Simulation summary

formula & space group & theory & remark & result \\
\hline
Ti₅ReMn₂ & I4/mmm, tetragonal & r2SCAN & - & volume 16 Å³ per atom \\
AgGeI₃ & P3m1, trigonal & r2SCAN+D4 & - & heat of formation -0.2 eV atom⁻¹ \\
LiCaN & Pnma, orthorhombic & r2SCANh & - & theoretical E_g 2.5 eV \\
BiRhBr & P21/c & r2SCAN+rVV10 & - & volume 23 Å³ per atom \\
CdFeTeO6 & P312 & r2SCAN+U & - & theoretical direct gap E_g^dir 0.72 eV \\
CaAuSb & F-43m & the learned potential PET-MAD, at its own relaxed structure and not DFT's & - & MLIP equilibrium volume V_0 25.77 Å³ per atom; MLIP formation energy of the MLIP-relaxed structure -0.906 eV atom⁻¹; energy above hull after MLIP-only relaxation -141 meV per atom \\
Ra2FePdO6 & R3m & r2SCAN+U & the magnetic order is undecided & total magnetic moment per atom 0.4 μ_B/atom \\
SrTaAsO₆ & P6̄c2, hexagonal & HSE06 & - & theoretical direct gap E_g^dir 4.44 eV \\
CsCuCoF₆ & C2/c, monoclinic & r2SCAN+U & - & total magnetic moment per atom 0.0 μ_B/atom \\
Rb2AlF5 & P4/mmm & r2SCAN+rVV10 & - & crystallographic density D_x 3.46 g/cc; formation energy with respect to competing phases 3 meV per atom; cohesive energy of the solid 4.78 eV atom⁻¹ \\
EuV₂As₂ & I4/mmm, tetragonal & PBE & - & heat of formation -0.7 eV atom⁻¹ \\
BaPt₂Al₄Sn & P4mm, tetragonal & r2SCAN & - & total magnetic moment per atom 0.0 μ_B/atom \\